First-principles data

Within r²SCAN, a C–Sc defect pair (C_i–Sc_Si) in 4H-SiC (P6_3mc, No. 186) (Si site with quasi-cubic stacking, spin magnetic moments of 1 μB in the 0 charge state and 0 μB in the -1 charge state, with the -1 state in a metastable atomic configuration) (remark: such barriers missed their lab check, and real ones can be far lower) is found to have an Eb,n (classical, CC diagram, q = 0 before capture) of 0.08 eV, a Marcus barrier height for electron trapping at the defect with charge 0 of 0.07 eV and a Marcus barrier for hole capture in charge state -1 of 0.64 eV.
Within HISS, a C–B defect pair (C_Si–B_Si) in β-Si3N4 (M_tot = 1 μ_B at q = 0, M_tot = 0 μ_B at q = -1, metastable state at q = -1) (remark: the pair isn't bound at some charges; from an extrapolated curve; such barriers missed their lab check, and real ones can be far lower) is found to have a classical activation energy for hole capture at charge -1, from the CC diagram of 0.43 eV.
Within HSE06, Bi on Si's site next to S on Si's site in diamond cubic Si (Fd-3m) (net spin 0 μB at charge +1 and 1 μB at charge 0) (remark: it has rearranged away from the named sites; from an extrapolated curve; such barriers missed their lab check, and real ones can be far lower) is found to have an Eb,n (classical, CC diagram, q = +1 before capture) of 0.04 eV.
Within DD-r²SCAN, substitutional Zn on the Ga site (Zn_Ga) in monoclinic Ga2O3 (on Ga bonded to 4 O at 1.84 Å on average, magnetization 1 μB per cell at charge 0 and 0 μB per cell at charge -1, not the lowest-energy form at charge -1) (remark: such barriers missed their lab check, and real ones can be far lower) is found to have an Eb,n (classical, CC diagram, q = 0 before capture) of 0.89 eV and a Marcus barrier height for electron trapping at the defect with charge 0 of 1.07 eV.
Within HSE06, a vacancy–C defect pair (V_O–C_Si) in α-quartz SiO2 (M_tot = 1 μ_B at q = +1, M_tot = 0 μ_B at q = 0, metastable state at q = +1) (remark: one charge is never the lowest (negative U); one vibration describes it poorly; such barriers missed their lab check, and real ones can be far lower) is found to have a classical activation energy for hole capture at charge 0, from the CC diagram of 0.00 eV and a Marcus barrier for hole capture in charge state 0 of 0.00 eV.
Within HSE06, a H–F defect pair (H_i–F_O) in α-Al2O3 (R-3c, No. 167) (M_tot = 0 μ_B at q = +2, M_tot = 1 μ_B at q = +1, metastable state at q = +2) (remark: one charge is never the lowest (negative U); the pair isn't bound at some charges; one vibration describes it poorly; from an extrapolated curve; such barriers missed their lab check, and real ones can be far lower) is found to have an Eb,n (classical, CC diagram, q = +2 before capture) of 0.39 eV and a Marcus barrier height for electron trapping at the defect with charge +2 of 0.24 eV.
Within DD-r²SCAN, substitutional Co on the Al site (Co_Al) in rhombohedral LaAlO3 (R-3c, No. 167) (M_tot = 2 μ_B at q = 0, M_tot = 3 μ_B at q = -1, metastable state at q = 0) (remark: a lower electronic state was found; from an extrapolated curve; such barriers missed their lab check, and real ones can be far lower) is found to have a classical activation energy for hole capture at charge -1, from the CC diagram of 0.33 eV.
Within DD-r²SCAN, substitutional Cr on the Ti site (Cr_Ti) in rutile TiO2 (P4_2/mnm, No. 136) (total magnetic moment 0 μB for q = +2 and 1 μB for q = +1) (remark: a lower electronic state was found; depends on the cell's size; the host also self-traps holes; such barriers missed their lab check, and real ones can be far lower) is found to have a classical activation energy for hole capture at charge +1, from the CC diagram of 0.09 eV and a Marcus barrier for hole capture in charge state +1 of 0.08 eV.